Simulation summary

## Rh_Mo in the outermost atomic layer of Mo(111)
rev-vdW-DF2 results
remark: this method missed its lab check on pure metals
substitution energy (Rh taken from solid Rh, Mo returned to solid Mo): -0.60 eV
segregation energy (from the like site 5.2 Å deep, negative if this site is favored): -1.22 eV

## Ga in place of one Si atom 3.4 Å below the Si/Ti-terminated TiSi(210) surface, axes b < c < a
r2SCAN+rVV10 on rescaled rev-vdW-DF2 geometries results
remark: the same calculation in rev-vdW-DF2 missed its lab check on pure metals
substitution energy (Ga taken from gaseous GaH3 minus 3/2 H2, Si returned to solid Si): -0.92 eV
segregation energy (from the like site 5.0 Å deep, negative if this site is favored): 0.08 eV

## Ag in place of one Ti atom 0.6 Å below the Si/Ti-terminated C54-TiSi2(131) surface, axes a < b < c
BEEF-vdW on rescaled rev-vdW-DF2 geometries results
remark: the same calculation in rev-vdW-DF2 missed its lab check on pure metals
substitution energy (Ag taken from solid Ag, Ti returned to solid Ti): 2.30 eV
segregation energy (from the like site 4.6 Å deep, negative if this site is favored): -0.91 eV

## substitutional Sc at the Mo site 4.6 Å below the Si-terminated (10-11) surface of hexagonal MoSi2
r2SCAN+rVV10 on rescaled rev-vdW-DF2 geometries results
remark: the same calculation in rev-vdW-DF2 missed its lab check on pure metals
substitution energy (Sc taken from solid Sc, Mo returned to solid Mo): 0.67 eV

## H-doped Ru(0001) (one substitutional dopant, site 4.2 Å below the surface), H off-centre in the vacancy, vacancy formation energy included
BEEF-vdW on rescaled rev-vdW-DF2 geometries results
remark: the same calculation in rev-vdW-DF2 missed its lab check on pure metals
substitution energy (H taken from gaseous ½ H2, Ru returned to solid Ru): 2.67 eV